Q: What does PBEsol on HSE06 geometries give for a complex of an O self-interstitial and H at an interstitial site in hexagonal La2O3 (space group P-3m1) (charge 0, spin 1/2, about Cs symmetry, nucleus: La with 7 O at 2.29 to 2.96 Å and 1 H at 2.81 Å, 4.1 Å from the atom with the most spin) (remark: this charge is never the stable one; the isotropic part lacks core polarization)?
A: The A_iso(¹³⁹La) is 58.1 MHz and the anisotropic ¹³⁹La hyperfine coupling constant b (A∥ = a + 2b) is 28.8 MHz.